First-principles data

Task: estimate the DFT-LDA result for FeNi3B4 in Pmm2.
Answer: formation energy -0.36 eV per atom

Task: estimate the vdW-DF2 result for AsCaCu in P6_3/mmc.
Answer: formation energy -0.84 eV per atom

Q: What does OFR2 give for Ba5Pt2Sn in I4/mcm (remark: doubtful: it includes the strain energy of another functional's geometry)?
A: The formation energy is -0.71 eV per atom.

Task: estimate the rVV10 result for ordered SnSe1.25S0.75 in Pm.
Answer: formation energy -0.37 eV per atom

Q: What does MACE-MPA-0 (machine-learned potential) give for Na2O6RuSc in Fm-3m?
A: The formation energy is -1.86 eV per atom.

Q: What does HSE give for Hg3Mg3Se5Te in P3m1 (remark: doubtful: it includes the strain energy of another functional's geometry)?
A: The formation energy is -0.83 eV per atom.

Q: What does GGA-PBEsol give for A15 PbV3?
A: The formation energy is 0.20 eV per atom.

Q: What does r²SCAN give for TaCoIrAl5 in P2 (P2 order)?
A: The formation energy is -0.37 eV per atom.

Task: estimate the TM result for Ag2Mn2NiO6 in R3 (remark: doubtful: it includes the strain energy of another functional's geometry).
Answer: formation energy -1.19 eV per atom

Task: estimate the DFT-LDA result for BiNa2S6Ta in R-3 (remark: doubtful: it includes the strain energy of another functional's geometry).
Answer: formation energy -0.80 eV per atom

Task: estimate the PET-OMat-S (machine-learned potential) result for IrRh3Ta12 in Fm-3.
Answer: formation energy -0.37 eV per atom

Task: estimate the MACE-MPA-0 (machine-learned potential) result for ordered Mg2SnS1.5Se1.5 in Cm.
Answer: formation energy -0.94 eV per atom

Q: What does MACE-MPA-0 (machine-learned potential) give for AlCuMg3PtY3 in P-6?
A: The formation energy is -0.52 eV per atom.

Q: What does MS1 give for Na2O4SbTl in I-42m?
A: The formation energy is -1.44 eV per atom.

Q: What does r²SCAN give for CrMnTi2Zr2 in Cmcm?
A: The formation energy is 0.08 eV per atom.

Q: What does GGA-PBEsol give for PuNi3-type Ni3Y?
A: The formation energy is -0.41 eV per atom.